First-principles data

DD-PBE0 on HSE06 geometries predicts that a defect pair of carbon-site fluorine and the silicon vacancy in 4H-SiC (4H polytype, charge -2, spin 1/2, on the hexagonal site of Si and the quasi-cubic site of C, about C1 symmetry, nucleus: C with 4 Si at 1.88 to 1.92 Å, 2.91 Å from the atom with the most spin) has an isotropic ¹³C hyperfine coupling constant of 18.2 MHz, a ¹³C anisotropic hyperfine parameter b (A∥ = a + 2b) of 3.75 MHz and a ∫(ρ↑ − ρ↓) dV over the atom's Voronoi cell of 0.035 electrons.

DD-PBE0 on HSE06 geometries predicts that the oxygen–vacancy pair in cubic diamond (C) (charge -1, spin 3/2, about Cs symmetry, nucleus: C with 4 C at 1.53 to 1.55 Å, 2.34 Å from the atom with the most spin, mean of 2 alike) (remark: the ground state is unsure) has an isotropic ¹³C hyperfine coupling constant of 13.8 MHz, a ¹³C anisotropic hyperfine parameter b (A∥ = a + 2b) of 1.42 MHz and a ∫(ρ↑ − ρ↓) dV over the atom's Voronoi cell of 0.036 electrons.

PBEsol on HSE06 geometries predicts that a defect pair of oxygen-site carbon and silicon-site magnesium in alpha-quartz SiO2 (space group P3_221, trigonal) (charge -1, spin 1/2, about C1 symmetry, nucleus: C with 1 O at 1.40 Å, 1 Si at 1.79 Å and 1 Mg at 2.06 Å, part of the defect and with the most spin) has an isotropic ¹³C hyperfine coupling constant of 59.9 MHz, a ¹³C anisotropic hyperfine parameter b (A∥ = a + 2b) of 64.4 MHz and a ∫(ρ↑ − ρ↓) dV over the atom's Voronoi cell of 0.714 electrons.